Ta5Al3 (Fmmm, No. 69), neutral vacant Al site (9-fold site), 32-atom cell
functional: r2SCAN meta-GGA
mean outward relaxation of the nearest neighbours around the defect: -0.028 Å
largest host-atom relaxation distance: 0.145 Å

MgZr9In2 (P4/mmm, No. 123), neutral vacant In site, 24-atom cell
functional: r2SCAN meta-GGA
mean outward relaxation of the nearest neighbours around the defect: -0.020 Å
largest host-atom relaxation distance: 0.037 Å

Sn3PtS8 (R-3m), neutral Sn-on-S antisite (next to 1 Pt and 2 Sn), 24-atom cell
functional: r2SCAN+D3(BJ)
mean outward relaxation of the nearest neighbours around the defect: 0.101 Å
largest host-atom relaxation distance: 0.582 Å

MgZnSnO4 (Cm, No. 8), neutral vacant Mg site (6-fold site), 28-atom cell
functional: r2SCAN meta-GGA
mean outward relaxation of the nearest neighbours around the defect: 0.146 Å
largest host-atom relaxation distance: 0.213 Å

Sc2Al3N5 (Imm2), neutral Sc vacancy, 50-atom cell
functional: r2SCAN meta-GGA
mean outward relaxation of the nearest neighbours around the defect: 0.225 Å
largest host-atom relaxation distance: 0.346 Å

Cs2Ag2HfSe4 (C222), neutral Cs vacancy, 36-atom cell
functional: r2SCAN meta-GGA
mean outward relaxation of the nearest neighbours around the defect: -0.041 Å
largest host-atom relaxation distance: 0.338 Å

Pb3Sn3SeTe5 (P2/m), neutral Pb vacancy (next to 2 Se and 4 Te), 24-atom cell
functional: r2SCAN meta-GGA
mean outward relaxation of the nearest neighbours around the defect: -0.018 Å
largest host-atom relaxation distance: 0.267 Å

W2TiVO8 (Pmm2), neutral W vacancy (site 2 of 2), 24-atom cell
functional: r2SCAN meta-GGA
mean outward relaxation of the nearest neighbours around the defect: 0.267 Å
largest host-atom relaxation distance: 0.435 Å